Computed values

- Zr3InN (Cmcm), sulfur interstitial: r2SCAN meta-GGA binding energy of a single interstitial S atom 0.10 eV, V(host + one S atom) − V(host) 18.9 Å^3, total magnetic moment of the cell with one extra S atom relative to the pristine cell 0.00 μB
- Mn4Si7 (P-4c2), interstitial S: r2SCAN meta-GGA (remark: with the framework broken) binding energy of a single interstitial S atom -4.59 eV